Computed values

At the r2SCAN + Landauer transport level, Ni replacing Al at an asymmetric grain boundary of CsCl-type NiAl (Σ = 75, boundary planes (3 $\bar{4}$ 0) and (2 $\bar{1}$1 10), misorientation angle 52.2°) (1.63 antisites per square nanometer, most stable of the structures examined) (remark: this method missed its lab check on pure metals' clean boundaries; includes any change in the boundary's own structure; may depend on the cell's size; may not be converged) shows an additional specific resistance due to the solute of 0.026 fΩ m².

According to LDA + Landauer transport, manganese substituted for nickel at the (110) twin boundary in MnP-structured NiSi (1.47 solute atoms/nm²) (remark: the same calculation in r2SCAN missed its lab check on pure metals' clean boundaries; the functionals differ widely on the added resistance; what a magnetic solute adds depends strongly on the functional; the functionals differ on the solute's moment; may not be converged; its magnetic state is unsure) has an additional specific resistance due to the solute of 0.37 fΩ m², an area-specific resistance of 1.51 fΩ m², an average probability of electron reflection of 48.4 % and a G/A (Landauer) of 0.3198 ×10¹⁵ S/m².

At the r2SCAN + Landauer transport level, Mn segregated at the fcc Rh Σ5 (310)[001] symmetric tilt GB (substitutional (Rh replaced), solute loading 4.38 atoms per nm²) (remark: this method missed its lab check on pure metals' clean boundaries; the solute changed the boundary's structure; what a magnetic solute adds depends strongly on the functional; may not be converged) shows an additional specific resistance due to the solute of 0.038 fΩ m², an area-specific resistance of 0.562 fΩ m², an average probability of electron reflection of 57.1 % and a G/A (Landauer) of 1.015 ×10¹⁵ S/m².

At the PBEsol + Landauer transport level, the CsCl-type RuAl Σ5(210)[001] STGB decorated with N interstitials (0.84 solute atoms/nm²) (remark: the same calculation in r2SCAN missed its lab check on pure metals' clean boundaries; may not be converged) shows an additional specific resistance due to the solute of 0.2 fΩ m², an area-specific resistance of 1.90 fΩ m², an average probability of electron reflection of 71.8 % and a G/A (Landauer) of 0.3775 ×10¹⁵ S/m².

According to LAK + Landauer transport, Al at the Σ3 (112)[1$\bar{1}$0] symmetric tilt grain boundary (coherent twin) in bcc Mo (substitutional (Mo replaced), solute loading 2.74 atoms per nm²) (remark: the same calculation in r2SCAN missed its lab check on pure metals' clean boundaries; the solute hardly binds there; the solute's site lies off the boundary plane; may not be converged) has an additional specific resistance due to the solute of 0.246 fΩ m², an area-specific resistance of 0.922 fΩ m², an average probability of electron reflection of 51.5 % and a G/A (Landauer) of 0.5588 ×10¹⁵ S/m².

According to r2SCAN + Landauer transport, Co at the symmetric (11$\bar{2}$2)[1$\bar{1}$00] tilt GB in Ru (hcp) (substitutional (Ru replaced), solute loading 1.06 atoms per nm²) (remark: this method missed its lab check on pure metals' clean boundaries; what a magnetic solute adds depends strongly on the functional; the functionals differ on the solute's moment; may not be converged) has an additional specific resistance due to the solute of 0.030 fΩ m², an area-specific resistance of 0.422 fΩ m², an average probability of electron reflection of 41.5 % and a G/A (Landauer) of 0.9836 ×10¹⁵ S/m².

At the LAK + Landauer transport level, substitutional Mg on the Mo site at the (112)[1$\bar{1}$0] symmetric tilt grain boundary of C11b MoSi$_2$ (1.22 solute atoms/nm²) (remark: the same calculation in r2SCAN missed its lab check on pure metals' clean boundaries; the functionals differ widely on the added resistance; may not be converged; sensitive to the cell, as the crystal has few channels) shows an additional specific resistance due to the solute of 0.1 fΩ m², an area-specific resistance of 16.5 fΩ m², an average probability of electron reflection of 65.8 % and a G/A (Landauer) of 0.03982 ×10¹⁵ S/m².

According to r2SCAN + Landauer transport, Ni at the Σ7 (321) symmetric tilt boundary with a [$\bar{1}$11] tilt axis in bcc tungsten (substitutional (W replaced), solute loading 1.06 atoms per nm²) (remark: this method missed its lab check on pure metals' clean boundaries; may not be converged) has an additional specific resistance due to the solute of 0.13 fΩ m², an area-specific resistance of 1.30 fΩ m², an average probability of electron reflection of 52.0 % and a G/A (Landauer) of 0.3989 ×10¹⁵ S/m².

At the r2SCAN + Landauer transport level, the Ta impurity in the coherent twin boundary (Σ3 [1$\bar{1}$0](111) symmetric tilt) of FCC Cu (substitutional (Cu replaced), solute loading 6.02 atoms per nm²) (remark: this method missed its lab check on pure metals' clean boundaries; the solute hardly binds there; the solute's site lies off the boundary plane; may not be converged) shows an additional specific resistance due to the solute of 1.09 fΩ m², an area-specific resistance of 1.11 fΩ m², an average probability of electron reflection of 55.3 % and a G/A (Landauer) of 0.4983 ×10¹⁵ S/m².

According to PBEsol + Landauer transport, Si substituting for Ti at the asymmetric 82° grain boundary (-1 3 -2)/(-1 0 1) in C54 TiSi2 (lowest arrangement found, 4.97 antisite atoms per nm², with a the shortest axis and c the longest) (remark: the same calculation in r2SCAN missed its lab check on pure metals' clean boundaries; includes any change in the boundary's own structure) has an additional specific resistance due to the solute of 0.51 fΩ m².

At the LAK + Landauer transport level, the Ti impurity in the coherent twin boundary (Σ3 [1$\bar{1}$0](111) symmetric tilt) of FCC Ir (substitutional (Ir replaced), solute loading 3.12 atoms per nm²) (remark: the same calculation in r2SCAN missed its lab check on pure metals' clean boundaries; may not be converged) shows an additional specific resistance due to the solute of 0.261 fΩ m², an area-specific resistance of 0.361 fΩ m², an average probability of electron reflection of 40.1 % and a G/A (Landauer) of 1.111 ×10¹⁵ S/m².

According to r2SCAN + Landauer transport, Sn substituting for Si at the Σ11 (113)[1-10] symmetric tilt grain boundary in fluorite CoSi2 (1.07 solute atoms per nm²) (remark: this method missed its lab check on pure metals' clean boundaries; may not be converged) has an additional specific resistance due to the solute of -0.030 fΩ m², an area-specific resistance of 1.95 fΩ m², an average probability of electron reflection of 61.0 % and a G/A (Landauer) of 0.3125 ×10¹⁵ S/m².

At the PBEsol + Landauer transport level, L12 Al$_3$Sc Σ5 (310)[001] STGB containing Cl substituted for Al (1.89 solute atoms/nm²) (remark: the same calculation in r2SCAN missed its lab check on pure metals' clean boundaries; may not be converged) shows an additional specific resistance due to the solute of 0.010 fΩ m², an area-specific resistance of 1.77 fΩ m², an average probability of electron reflection of 50.7 % and a G/A (Landauer) of 0.2862 ×10¹⁵ S/m².

According to LAK + Landauer transport, Ru substituting for Al at the (101)[010] symmetric tilt grain boundary in θ-CuAl2 (4.34 solute atoms per nm²) (remark: the same calculation in r2SCAN missed its lab check on pure metals' clean boundaries; a lower structure of the clean boundary exists; may not be converged) has an additional specific resistance due to the solute of 0.693 fΩ m², an area-specific resistance of 1.37 fΩ m², an average probability of electron reflection of 56.7 % and a G/A (Landauer) of 0.4140 ×10¹⁵ S/m².